First-principles data

formula, symmetry, method, result
Hf2BCl2, P-3m1, r²SCAN+rVV10, mean atomic volume 18.6 Å3/atom
Zr₂SeS₂, C2/m, r2SCAN, solar absorption efficiency of a flat surface 56 %; visible light transmittance of a film 200 nm thick 0.0 %